First-principles data

crystal	system	method	remark	common logarithm of the barrier-crossing frequency per free site, in s⁻¹, from the gas at 1 Torr and 400 °C	common logarithm of the barrier-crossing frequency per free site, in s⁻¹, from the gas at 1 Torr and 600 °C	common logarithm of the barrier-crossing frequency per free site, in s⁻¹, from the gas at 1 Torr and 800 °C	common logarithm of the barrier-crossing frequency per free site, in s⁻¹, from the gas at 1 Torr and 1000 °C
otherwise hydrogen-covered silicon (110) surface	reaction Si2H6(g) → SiH3* + SiH3* (dissociative adsorption) at two bonded surface atoms (bare Si and bare Si), 1.25 nm² cell	transition-state theory on RPBE//r2SCAN+rVV10	r2SCAN+rVV10 missed its lab check on barriers	-3.3	-2.1	-1.3	-0.7